r²SCAN ΔSCF on r²SCAN+rVV10 geometries predicts that a surface Mo atom (bonded to 10 Mo, and to F and S of the adsorbate; level with the adsorbate-free surface's top heavy atom; one of 3 alike) beside reacted SF6 (split into S (on Mo) and 6 × F (on Mo)) on bare Mo(110) (coverage 0.89 per nm²) (remark: its lab check passed, but had no case like this; other products may be lower) has a core-level Mo 3d5/2 binding energy (from the Fermi level, calibrated to one measured line) of 227.92 eV, a core-level Mo 3d5/2 binding-energy shift (relative to the substrate's own line) of 0.03 eV, an initial-state part of the Mo 3d5/2 shift (relative to the substrate's own line) of 0.17 eV and a final-state (screening) part of the Mo 3d5/2 shift (relative to the substrate's own line) of -0.14 eV.